Relaxed structures from a DFT study of the Cd vacancy at the Te core of the 30° Shockley partial in CdTe (F-43m)

They can include metastable forms and reference structures, such as a clean host or a free molecule. Learned potentials proposed many of the starting structures, and made any amorphous part.

The defect in the dipole's cell (Cd287Te288), relaxed in r2SCAN:
575
Lattice="24.8616 -22.7179 1.0841 23.4425 22.7179 -1.3517 0 0 18.5481" pbc="T T T"
Cd 33.172 11.863 -0.664
Te 30.513 10.879 -0.551
Cd 17.091 11.759 -0.554
Te 17.128 14.623 -0.551
Te 27.878 7.082 -0.456
Cd 22.456 7.972 -0.451
Cd 30.534 8.055 -0.53
Te 22.469 10.822 -0.489
Cd 25.143 11.789 -0.489
Te 25.176 14.63 -0.462
Cd 19.821 15.553 -0.472
Cd 27.854 15.609 -0.505
Cd 27.946 4.252 -0.36
Te 19.888 18.406 -0.39
Te 27.916 18.44 -0.42
Cd 22.587 19.37 -0.372
Cd 25.527 0.463 -0.153
Te 30.873 -0.512 -0.132
Cd 33.484 0.512 -0.132
Te 20.368 -4.282 0.124
Cd 31.103 -3.352 0.108
Cd 23.022 -3.327 0.067
Te 36.623 -4.208 0.204
Cd 17.305 0.376 0.215
Cd 36.602 -7.096 0.321
Cd 12.407 -7.084 0.619
Cd 39.335 -3.387 0.608
Cd 15.013 -3.315 0.571
Te 9.733 -8.044 0.741
Te 12.363 -4.296 0.731
Cd 7.155 -3.27 0.854
Te 39.596 -0.507 0.912
Te 47.6 -0.502 0.851
Cd 44.954 0.463 0.917
Te 7.292 -0.448 0.965
Cd 4.652 0.493 1.061
Te 14.783 -0.551 1.312
Te 4.887 3.326 1.32
Cd 7.628 4.208 1.347
Cd 39.954 4.372 1.324
Te 7.663 7.079 1.438
Te 39.928 7.174 1.408
Te 13.029 3.077 1.544
Cd 10.366 7.995 1.538
Cd 37.235 0.755 1.568
Te 37.25 3.51 1.637
Cd 34.53 8.117 1.63
Te 34.522 10.925 1.646
Cd 13.068 11.786 1.639
Te 15.749 7.029 1.726
Cd 15.587 4.159 1.75
Te 31.892 7.108 1.786
Cd 18.425 7.959 1.818
Te 18.441 10.821 1.77
Te 26.501 10.861 1.829
Cd 21.121 11.765 1.826
Cd 29.17 11.832 1.774
Te 21.158 14.616 1.845
Te 29.184 14.659 1.809
Te 21.256 3.294 1.928
Cd 31.929 4.289 1.869
Te 23.85 7.077 1.874
Cd 26.519 8.028 1.861
Cd 23.841 15.577 1.858
Te 23.904 18.419 1.941
Cd 26.593 19.401 1.901
Te 29.303 3.288 1.965
Cd 23.919 4.242 1.965
Te 26.869 -0.494 2.19
Te 34.869 -0.503 2.199
Cd 21.643 0.494 2.183
Cd 29.517 0.463 2.172
Te 19.046 -0.556 2.264
Cd 24.41 -18.452 2.44
Te 24.388 -4.265 2.391
Te 32.495 -4.265 2.444
Cd 27.055 -3.327 2.378
Te 21.72 -19.425 2.514
Te 24.475 -15.614 2.53
Cd 27.166 -14.666 2.498
Te 27.179 -11.82 2.528
Cd 29.869 -10.893 2.539
Te 29.852 -8.04 2.499
Cd 24.459 -7.1 2.492
Cd 19.078 -3.374 2.486
Cd 35.187 -3.374 2.487
Cd 19.177 -14.625 2.622
Te 35.24 -11.851 2.616
Cd 21.825 -10.871 2.575
Te 21.787 -8.042 2.554
Cd 32.539 -7.129 2.55
Te 19.144 -11.808 2.665
Te 37.946 -8.052 2.655
Cd 16.451 -7.275 2.701
Te 16.492 -4.471 2.674
Cd 40.645 -7.161 2.85
Cd 13.761 -10.878 2.855
Te 13.746 -8.071 2.915
Te 40.702 -4.291 2.926
Te 11.233 -0.354 2.924
Cd 43.42 -3.371 3.015
Cd 8.412 -7.069 3.065
Cd 11.083 -3.131 3.058
Te 8.447 -4.256 3.16
Te 43.6 -0.52 3.226
Cd 40.989 0.509 3.239
Te 3.29 -0.476 3.373
Cd 8.622 0.443 3.351
Cd 0.641 0.474 3.444
Te 41.185 3.314 3.627
Te 8.947 3.305 3.68
Cd 11.722 4.202 3.728
Cd 38.588 8.105 3.744
Te 11.688 7.065 3.879
Te 35.899 7.205 3.939
Cd 35.854 4.411 3.971
Cd 14.387 7.947 4.036
Te 14.406 10.826 3.97
Cd 33.181 11.877 3.974
Te 15.048 -0.635 4.117
Te 17.186 3.231 4.077
Te 19.805 7.049 4.147
Cd 30.539 8.063 4.108
Te 22.473 10.838 4.149
Te 30.521 10.887 4.086
Cd 17.09 11.755 4.083
Te 17.127 14.619 4.086
Cd 27.847 15.605 4.132
Te 33.282 3.317 4.196
Cd 19.839 4.199 4.232
Te 27.883 7.088 4.18
Cd 22.477 7.993 4.192
Cd 25.148 11.795 4.15
Te 25.17 14.633 4.175
Cd 19.82 15.551 4.165
Te 19.886 18.403 4.248
Te 27.889 18.435 4.217
Te 25.3 3.297 4.294
Cd 27.951 4.258 4.276
Cd 22.583 19.37 4.265
Te 22.91 -0.488 4.539
Te 30.872 -0.508 4.51
Cd 17.659 0.443 4.503
Cd 25.553 0.473 4.517
Cd 33.484 0.513 4.507
Cd 28.419 -18.45 4.723
Te 28.422 -4.265 4.71
Cd 23.059 -3.319 4.719
Cd 31.1 -3.347 4.747
Te 25.717 -19.408 4.755
Cd 20.432 -18.441 4.841
Te 28.493 -15.604 4.815
Cd 31.2 -14.685 4.836
Cd 25.835 -10.879 4.845
Te 25.807 -8.038 4.817
Cd 28.487 -7.11 4.81
Te 20.414 -4.29 4.818
Te 36.622 -4.21 4.843
Te 20.471 -15.613 4.936
Cd 23.156 -14.657 4.855
Te 23.154 -11.821 4.893
Te 31.213 -11.826 4.861
Cd 33.911 -10.916 4.938
Te 33.913 -8.043 4.879
Cd 20.454 -7.115 4.889
Cd 15.107 -3.414 4.896
Cd 17.817 -10.914 5.019
Te 17.802 -8.102 5.038
Cd 36.599 -7.099 4.959
Te 15.122 -11.802 5.16
Cd 12.417 -7.055 5.233
Cd 39.334 -3.389 5.246
Te 12.42 -4.246 5.298
Te 9.746 -8.026 5.372
Cd 12.173 0.376 5.421
Cd 7.129 -3.304 5.483
Te 47.597 -0.502 5.49
Te 7.222 -0.475 5.633
Te 39.598 -0.508 5.554
Cd 44.952 0.465 5.555
Cd 4.597 0.506 5.715
Te 4.88 3.333 5.959
Cd 7.615 4.243 5.978
Cd 39.954 4.369 5.964
Te 39.93 7.171 6.049
Te 13.038 3.12 6.063
Te 7.656 7.1 6.084
Cd 37.235 0.751 6.209
Cd 10.376 7.958 6.223
Te 37.251 3.507 6.278
Cd 34.536 8.132 6.266
Te 34.534 10.942 6.282
Cd 13.064 11.785 6.275
Cd 15.75 4.022 6.389
Te 15.731 6.932 6.353
Te 31.898 7.117 6.424
Te 18.429 10.798 6.406
Cd 29.172 11.831 6.41
Te 29.184 14.658 6.442
Cd 31.931 4.297 6.506
Te 23.857 7.073 6.512
Cd 18.391 7.93 6.452
Cd 26.524 8.027 6.499
Te 26.504 10.861 6.466
Cd 21.107 11.754 6.465
Te 21.15 14.607 6.484
Cd 23.833 15.572 6.497
Cd 26.583 19.396 6.546
Te 21.261 3.295 6.565
Te 29.305 3.295 6.604
Cd 23.926 4.235 6.603
Te 23.896 18.415 6.58
Te 34.867 -0.503 6.84
Cd 21.507 0.471 6.815
Cd 29.529 0.471 6.821
Te 18.867 -0.486 6.893
Te 26.885 -0.492 6.851
Cd 27.064 -3.327 7.027
Cd 24.403 -18.448 7.077
Cd 27.161 -14.661 7.133
Te 29.848 -8.036 7.136
Cd 24.464 -7.096 7.14
Te 24.397 -4.261 7.054
Te 32.492 -4.261 7.082
Cd 35.185 -3.374 7.125
Cd 19.012 -3.314 7.091
Te 21.714 -19.422 7.155
Te 24.471 -15.61 7.17
Te 27.173 -11.815 7.166
Cd 21.832 -10.868 7.224
Cd 29.863 -10.889 7.172
Te 21.794 -8.04 7.216
Cd 32.535 -7.125 7.183
Cd 19.183 -14.641 7.274
Te 35.245 -11.879 7.265
Te 19.159 -11.825 7.336
Te 37.946 -8.055 7.292
Cd 16.423 -7.093 7.317
Te 16.376 -4.284 7.277
Cd 13.771 -10.839 7.482
Te 13.751 -8.027 7.538
Cd 40.646 -7.162 7.486
Te 40.704 -4.292 7.563
Cd 11.105 -3.204 7.626
Cd 8.413 -7.075 7.701
Cd 43.421 -3.372 7.654
Te 8.449 -4.261 7.784
Te 43.606 -0.521 7.868
Te 11.299 -0.449 7.93
Cd 8.671 0.419 7.916
Cd 40.995 0.51 7.879
Te 3.271 -0.481 8.03
Cd 0.624 0.474 8.09
Te 8.937 3.274 8.298
Te 41.188 3.315 8.268
Cd 11.724 3.981 8.419
Cd 38.588 8.122 8.376
Te 11.713 6.915 8.513
Cd 35.853 4.418 8.608
Te 35.901 7.213 8.575
Cd 14.376 7.917 8.647
Te 14.402 10.799 8.596
Cd 33.179 11.872 8.61
Cd 30.538 8.06 8.746
Te 30.519 10.884 8.724
Cd 17.082 11.746 8.716
Te 17.124 14.612 8.722
Te 17.198 3.225 8.771
Te 33.282 3.32 8.834
Te 19.807 7.053 8.777
Te 27.883 7.085 8.819
Cd 22.481 7.997 8.822
Te 22.477 10.842 8.784
Cd 25.152 11.799 8.785
Te 25.176 14.638 8.811
Cd 19.817 15.549 8.803
Cd 27.854 15.611 8.767
Te 14.89 -0.572 8.881
Te 25.295 3.295 8.937
Cd 19.85 4.203 8.865
Cd 27.947 4.254 8.915
Te 19.887 18.402 8.887
Te 27.907 18.443 8.851
Cd 22.586 19.368 8.91
Cd 25.506 0.467 9.146
Cd 33.483 0.516 9.149
Te 22.854 -0.479 9.158
Te 30.87 -0.506 9.159
Cd 17.452 0.386 9.245
Te 25.711 -19.409 9.39
Cd 28.409 -18.448 9.36
Te 28.422 -4.264 9.361
Te 20.355 -4.248 9.434
Cd 23.016 -3.31 9.354
Cd 31.1 -3.346 9.389
Cd 20.435 -18.439 9.487
Te 28.485 -15.603 9.45
Cd 23.158 -14.654 9.499
Cd 31.181 -14.669 9.474
Te 23.156 -11.818 9.544
Te 31.211 -11.814 9.494
Cd 25.837 -10.876 9.49
Te 25.808 -8.034 9.466
Te 33.914 -8.034 9.51
Cd 20.428 -7.075 9.523
Cd 28.488 -7.11 9.453
Te 36.624 -4.211 9.478
Te 20.474 -15.61 9.592
Cd 17.802 -10.853 9.645
Cd 33.908 -10.901 9.562
Te 17.765 -8.035 9.643
Cd 36.603 -7.1 9.596
Cd 15.045 -3.241 9.631
Te 15.12 -11.784 9.788
Cd 12.415 -7.062 9.874
Te 12.396 -4.263 9.939
Cd 39.335 -3.39 9.882
Te 9.742 -8.033 10.008
Cd 7.147 -3.287 10.116
Te 47.609 -0.505 10.147
Te 7.258 -0.456 10.246
Te 39.597 -0.509 10.188
Cd 44.961 0.457 10.2
Cd 4.618 0.496 10.35
Te 4.881 3.329 10.589
Cd 7.604 4.253 10.596
Cd 39.956 4.383 10.599
Te 7.657 7.106 10.704
Te 39.929 7.186 10.683
Cd 37.24 0.761 10.843
Te 13.119 3.195 10.832
Cd 10.379 7.968 10.783
Te 37.253 3.516 10.912
Cd 34.532 8.128 10.904
Te 34.529 10.938 10.92
Cd 13.072 11.773 10.905
Cd 15.779 4.172 11.037
Te 15.76 7.036 10.997
Te 18.444 10.832 11.044
Cd 29.172 11.832 11.047
Cd 31.924 4.291 11.144
Te 23.853 7.077 11.149
Te 31.894 7.112 11.063
Cd 18.438 7.973 11.089
Cd 26.521 8.027 11.136
Te 26.503 10.862 11.103
Cd 21.125 11.773 11.102
Te 21.163 14.623 11.121
Te 29.183 14.66 11.08
Cd 23.848 15.582 11.136
Cd 13.596 0.342 11.155
Te 21.255 3.3 11.21
Te 29.297 3.29 11.244
Cd 23.919 4.239 11.243
Te 23.918 18.424 11.219
Cd 26.609 19.405 11.186
Te 26.84 -0.489 11.49
Te 34.875 -0.501 11.475
Cd 21.506 0.475 11.469
Cd 29.493 0.465 11.457
Te 18.865 -0.476 11.567
Cd 24.41 -18.454 11.721
Te 32.499 -4.263 11.718
Te 24.364 -4.249 11.689
Cd 27.037 -3.323 11.663
Te 21.722 -19.43 11.793
Te 24.477 -15.617 11.807
Cd 27.166 -14.666 11.777
Te 27.182 -11.821 11.803
Cd 29.869 -10.891 11.814
Te 29.856 -8.04 11.773
Cd 24.445 -7.085 11.778
Cd 32.541 -7.126 11.821
Cd 35.19 -3.372 11.761
Cd 19.001 -3.299 11.754
Cd 19.173 -14.596 11.91
Te 35.247 -11.875 11.878
Cd 21.817 -10.845 11.859
Te 37.949 -8.064 11.926
Te 21.768 -8.014 11.85
Te 16.364 -4.279 11.924
Te 19.135 -11.775 11.971
Cd 16.419 -7.092 11.968
Cd 13.767 -10.849 12.118
Cd 40.646 -7.167 12.123
Te 13.75 -8.039 12.174
Te 40.703 -4.296 12.199
Cd 8.412 -7.077 12.335
Cd 43.42 -3.375 12.292
Cd 11.115 -3.277 12.292
Te 8.439 -4.259 12.425
Te 11.186 -0.464 12.483
Te 43.598 -0.524 12.504
Cd 40.99 0.512 12.512
Cd 8.564 0.54 12.565
Te 3.327 -0.473 12.693
Cd 0.67 0.468 12.737
Te 8.948 3.348 12.925
Te 41.187 3.317 12.9
Cd 38.591 8.128 13.015
Cd 11.713 4.197 13.085
Te 11.698 7.061 13.137
Cd 35.854 4.421 13.244
Te 35.904 7.217 13.212
Te 14.409 10.825 13.243
Cd 33.175 11.869 13.249
Cd 14.399 7.946 13.318
Te 17.2 3.285 13.412
Te 19.811 7.071 13.425
Cd 30.531 8.056 13.383
Te 22.481 10.848 13.424
Te 30.515 10.881 13.362
Cd 17.093 11.756 13.362
Cd 25.156 11.805 13.424
Te 17.129 14.62 13.362
Cd 19.823 15.552 13.442
Cd 27.864 15.62 13.409
Te 33.284 3.321 13.468
Cd 19.865 4.226 13.515
Te 27.876 7.079 13.457
Cd 22.487 8.004 13.465
Te 25.185 14.644 13.45
Te 19.891 18.404 13.524
Te 27.93 18.452 13.493
Cd 22.591 19.368 13.543
Te 25.28 3.29 13.579
Cd 27.934 4.247 13.555
Te 14.896 -0.487 13.694
Te 22.796 -0.472 13.842
Te 30.874 -0.509 13.778
Cd 25.46 0.46 13.797
Cd 33.485 0.516 13.778
Cd 17.507 0.483 13.89
Te 25.727 -19.412 14.03
Cd 28.428 -18.455 14.005
Te 28.423 -4.268 13.981
Cd 22.994 -3.302 14.001
Cd 31.1 -3.348 14.02
Cd 20.434 -18.44 14.115
Te 28.497 -15.609 14.09
Cd 23.159 -14.656 14.129
Cd 31.199 -14.683 14.118
Te 31.217 -11.825 14.133
Cd 25.84 -10.88 14.12
Te 25.811 -8.039 14.086
Te 33.917 -8.044 14.144
Cd 28.49 -7.113 14.084
Te 20.326 -4.232 14.101
Te 36.625 -4.213 14.114
Te 20.475 -15.612 14.206
Te 23.159 -11.821 14.161
Cd 33.915 -10.916 14.193
Cd 20.41 -7.062 14.17
Cd 36.603 -7.101 14.227
Cd 14.995 -3.251 14.217
Cd 17.788 -10.805 14.296
Te 17.733 -7.98 14.325
Te 15.12 -11.777 14.429
Cd 12.413 -7.097 14.51
Cd 39.336 -3.389 14.518
Te 9.734 -8.035 14.647
Te 12.389 -4.291 14.597
Cd 7.173 -3.27 14.771
Te 39.595 -0.508 14.823
Te 47.602 -0.504 14.768
Cd 44.956 0.464 14.828
Te 7.37 -0.444 14.954
Cd 12.455 0.355 14.951
Cd 4.71 0.484 15.02
Te 4.903 3.325 15.232
Cd 39.953 4.375 15.234
Cd 7.631 4.235 15.28
Te 39.928 7.177 15.318
Te 12.983 3.206 15.421
Te 7.663 7.096 15.355
Cd 37.235 0.755 15.478
Te 37.251 3.51 15.548
Cd 10.371 7.989 15.469
Cd 34.535 8.134 15.539
Cd 13.067 11.795 15.546
Te 15.73 6.96 15.649
Te 34.536 10.944 15.557
Cd 15.694 4.057 15.689
Te 31.897 7.115 15.697
Cd 18.397 7.936 15.738
Te 18.434 10.803 15.685
Te 26.501 10.857 15.741
Cd 21.113 11.757 15.742
Cd 29.169 11.832 15.685
Te 29.19 14.661 15.719
Cd 31.929 4.295 15.779
Te 23.846 7.061 15.789
Cd 26.512 8.021 15.774
Te 21.158 14.61 15.759
Cd 23.841 15.574 15.772
Cd 26.602 19.395 15.82
Te 21.229 3.284 15.861
Te 29.303 3.291 15.877
Cd 23.901 4.22 15.889
Te 23.912 18.416 15.854
Te 26.875 -0.499 16.093
Te 34.869 -0.504 16.108
Cd 21.371 0.454 16.147
Cd 29.52 0.467 16.081
Te 24.384 -4.265 16.302
Cd 27.052 -3.333 16.291
Te 18.691 -0.448 16.321
Te 21.722 -19.424 16.425
Cd 24.412 -18.453 16.352
Te 24.477 -15.615 16.439
Cd 27.168 -14.666 16.41
Te 27.181 -11.821 16.437
Cd 29.87 -10.894 16.449
Te 29.854 -8.042 16.407
Cd 24.459 -7.1 16.403
Te 32.496 -4.265 16.35
Cd 35.188 -3.375 16.396
Cd 18.947 -3.274 16.406
Cd 19.178 -14.628 16.532
Te 35.244 -11.856 16.527
Cd 21.831 -10.866 16.484
Te 21.788 -8.039 16.46
Cd 32.541 -7.129 16.452
Te 19.152 -11.81 16.571
Te 37.948 -8.047 16.564
Cd 16.369 -6.96 16.637
Te 16.26 -4.128 16.645
Cd 13.776 -10.839 16.762
Te 13.746 -8.026 16.828
Cd 40.648 -7.158 16.76
Te 40.704 -4.289 16.836
Cd 43.422 -3.37 16.926
Cd 11.138 -3.21 16.938
Cd 8.419 -7.066 16.981
Te 8.471 -4.251 17.074
Te 43.6 -0.52 17.136
Cd 40.989 0.511 17.147
Te 3.296 -0.482 17.293
Cd 8.873 0.424 17.276
Te 11.51 -0.494 17.399
Cd 0.648 0.476 17.356
Te 41.186 3.315 17.536
Te 8.98 3.29 17.579
Cd 38.587 8.112 17.65
Cd 11.744 4.128 17.834
Te 11.7 7.026 17.785
Te 35.899 7.209 17.847
Cd 35.852 4.414 17.879
Cd 14.379 7.959 17.944
Te 14.406 10.834 17.874
Te 17.103 3.174 18.079
Te 33.281 3.317 18.104
Te 19.785 7.01 18.059
Te 25.294 3.29 18.211
Cd 19.77 4.147 18.15
Te 22.88 -0.498 18.393
Cd 28.428 -18.454 18.636
Te 28.425 -4.269 18.618
Te 25.724 -19.408 18.664
Te 28.494 -15.607 18.725
Te 25.812 -8.041 18.724
Cd 28.491 -7.115 18.721
Cd 20.435 -18.442 18.752
Te 20.474 -15.613 18.843
Cd 23.159 -14.659 18.764
Cd 31.197 -14.681 18.759
Te 23.158 -11.824 18.8
Te 31.215 -11.824 18.772
Cd 25.84 -10.882 18.756
Cd 33.907 -10.898 18.837
Te 33.913 -8.031 18.784
Cd 20.436 -7.107 18.783
Cd 17.802 -10.879 18.889
Te 17.769 -8.06 18.869
Te 15.119 -11.795 19.066
